Computed values

compound, system, method, remark, result
low-density a-InGaZnO4 (ρ = 4.75 g/cm³), "O atom (bonded to 1 In, 1 Ga and 2 Zn; 2.60 Å from the defect) at an O vacancy holding two H (charge +2; as one H on metal and a hydroxyl; the missing O was bonded to 2 In, 1 Ga and 1 Zn; nearest metals Ga at 1.9 Å, In at 2.2 Å, In at 2.6 Å, Zn at 2.6 Å and Zn at 3.5 Å)", HSE06 on r2SCAN geometries, "such values missed their lab check; a learned potential made the glass; the sign means little, as η is near 1", C_Q (e²qQ/h) of ¹⁷O -2.54 MHz
amorphous indium gallium zinc oxide with an atomic ratio of In:Ga:Zn = 2:1:1, "O atom (bonded to 3 In and 1 Zn at 1.95 to 2.24 Å), defect-free, melt-quenched sample 6", r2SCAN, such values missed their lab check; a learned potential made the glass, C_Q (e²qQ/h) of ¹⁷O -1.85 MHz; EFG asymmetry parameter η 0.47
amorphous indium gallium zinc oxide with an atomic ratio of In:Ga:Zn = 1:1:2, "O atom (bonded to 3 In; 3.09 Å from the defect) at an O vacancy holding one H (charge +1; as H on metal; the missing O was bonded to 1 In, 1 Ga and 2 Zn; nearest metals Zn at 1.9 Å, Zn at 1.9 Å, In at 2.3 Å, Ga at 2.9 Å and Ga at 3.6 Å)", HSE06 on r2SCAN geometries, such values missed their lab check; a learned potential made the glass, C_Q (e²qQ/h) of ¹⁷O 3.18 MHz
amorphous indium gallium zinc oxide with an atomic ratio of In:Ga:Zn = 3:1:2, "O atom (bonded to 2 In and 2 Zn at 1.98 to 2.26 Å), defect-free, melt-quenched sample 6", HSE06 on r2SCAN geometries, such values missed their lab check; a learned potential made the glass, C_Q (e²qQ/h) of ¹⁷O -1.96 MHz
a-InZnO (In:Zn = 1:5), "O atom (bonded to 1 In and 3 Zn; 3.19 Å from the defect) at an O vacancy (charge +2; the missing O was bonded to 3 In; nearest metals In at 2.1 Å, In at 2.3 Å, In at 2.9 Å, Zn at 2.9 Å and Zn at 3.1 Å)", HSE06 on r2SCAN geometries, such values missed their lab check; a learned potential made the glass; includes a lasting rearrangement of the glass, C_Q (e²qQ/h) of ¹⁷O -1.00 MHz
a-InGaO (In:Ga = 3:1), "O atom (bonded to 3 In and 1 Ga; 2.69 Å from the defect) at an O vacancy holding one H (charge +1; as H on metal; the missing O was bonded to 1 In and 2 Ga; nearest metals Ga at 1.8 Å, Ga at 2.2 Å, In at 2.3 Å, In at 3.2 Å and Ga at 3.2 Å)", HSE06 on r2SCAN geometries, such values missed their lab check; a learned potential made the glass, C_Q (e²qQ/h) of ¹⁷O -3.05 MHz
amorphous Ga-Zn oxide (Ga:Zn = 1:5), "O atom (neighbours Zn at 1.84 Å (which has 3 O), Zn at 1.89 Å (4 O), Zn at 1.94 Å (4 O); 2.89 Å from the defect) at an O vacancy (charge 0; the missing O was bonded to 1 Ga and 2 Zn; nearest metals Ga at 1.6 Å, Zn at 1.7 Å, Zn at 2.4 Å, Zn at 2.8 Å and Zn at 2.8 Å)", LAK on r2SCAN geometries, such values missed their lab check; a learned potential made the glass, C_Q (e²qQ/h) of ¹⁷O 3.81 MHz; EFG asymmetry parameter η 0.36
amorphous In-Ga-Zn oxide (In:Ga:Zn = 4:2:3), "O atom (bonded to 1 In and 2 Ga at 1.84 to 2.23 Å), defect-free, quenched sample 4", r2SCAN with semicore states, "such values missed their lab check; a learned potential made the glass; the sign means little, as η is near 1", C_Q (e²qQ/h) of ¹⁷O 5.29 MHz
a-InGaO (In:Ga = 2:1), "O atom (bonded to 3 In; to 3 In and 1 Ga without the defect; 2.51 Å from the defect) at an O vacancy holding two H (charge 0; as two H on metals; the missing O was bonded to 4 In; nearest metals In at 2.1 Å, In at 2.2 Å, In at 2.6 Å, In at 2.6 Å and In at 3.5 Å)", r2SCAN, such values missed their lab check; a learned potential made the glass, C_Q (e²qQ/h) of ¹⁷O 3.83 MHz; EFG asymmetry parameter η 0.68
amorphous indium gallium zinc oxide with an atomic ratio of In:Ga:Zn = 5:1:6, "O atom (bonded to 2 In and 2 Zn; 2.97 Å from the defect) at interstitial H (charge -1; as H on metal; nearest metals In at 1.9 Å, In at 1.9 Å, In at 2.8 Å, Zn at 3.0 Å and Zn at 3.2 Å)", LAK on r2SCAN geometries, such values missed their lab check; a learned potential made the glass; usually not the lowest form at this charge, C_Q (e²qQ/h) of ¹⁷O 3.71 MHz
Ga2O3 with an amorphous structure, "O atom (of a hydroxyl; neighbours Ga at 1.92 Å (which has 5 O), Ga at 1.99 Å (6 O); H at 0.972 Å; 0.97 Å from the defect) at interstitial H (charge -1; as a hydroxyl; nearest metals Ga at 2.3 Å, Ga at 2.5 Å, Ga at 2.6 Å, Ga at 2.9 Å and Ga at 3.2 Å)", HSE06 on r2SCAN geometries, "such values missed their lab check; a learned potential made the glass; metals trap two of the electrons, and in HSE06 such forms are almost never as stable as charge +1; includes a lasting rearrangement of the glass", C_Q (e²qQ/h) of ¹⁷O -6.83 MHz; EFG asymmetry parameter η 0.53
a-InGaO (In:Ga = 1:2), "O atom (of a hydroxyl; neighbours Ga at 1.89 Å (which has 4 O), Ga at 2.00 Å (5 O); H at 0.973 Å; 0.97 Å from the defect) at an O vacancy holding two H (charge +2; as one H on metal and a hydroxyl; the missing O was bonded to 4 Ga; nearest metals Ga at 1.8 Å, Ga at 2.0 Å, Ga at 2.2 Å, Ga at 2.2 Å and Ga at 3.3 Å)", LAK on r2SCAN geometries, such values missed their lab check; a learned potential made the glass, C_Q (e²qQ/h) of ¹⁷O 7.37 MHz; EFG asymmetry parameter η 0.70
amorphous indium gallium zinc oxide with an atomic ratio of In:Ga:Zn = 5:1:3, "O atom (bonded to 3 In and 1 Zn; 3.13 Å from the defect) at an O vacancy holding one H (charge -1; as H on metal; the missing O was bonded to 1 Ga and 2 Zn; nearest metals Zn at 2.0 Å, Zn at 2.0 Å, Ga at 2.1 Å, In at 2.6 Å and Ga at 3.3 Å)", LAK on r2SCAN geometries, "such values missed their lab check; a learned potential made the glass; metals trap two of the electrons, and in HSE06 such forms are almost never as stable as charge +1", C_Q (e²qQ/h) of ¹⁷O 2.42 MHz
amorphous In-Ga-Zn oxide (In:Ga:Zn = 10:1:1), "O atom (bonded to 4 In at 2.09 to 2.22 Å), defect-free, quenched sample 2", r2SCAN with semicore states, such values missed their lab check; a learned potential made the glass, C_Q (e²qQ/h) of ¹⁷O 1.72 MHz
amorphous In-Ga-Zn oxide (In:Ga:Zn = 2:2:1), "O atom (bonded to 3 In and 1 Ga at 1.88 to 2.40 Å), defect-free, quenched sample 3", r2SCAN with semicore states, such values missed their lab check; a learned potential made the glass, C_Q (e²qQ/h) of ¹⁷O 2.66 MHz
amorphous In2O3, "O atom (bonded to 4 In; 3.37 Å from the defect) at interstitial H (charge +1; as a hydroxyl; nearest metals In at 2.5 Å, In at 2.6 Å, In at 2.9 Å, In at 3.1 Å and In at 3.3 Å)", LAK on r2SCAN geometries, such values missed their lab check; a learned potential made the glass; the structure isn't a minimum in HSE06, C_Q (e²qQ/h) of ¹⁷O 1.43 MHz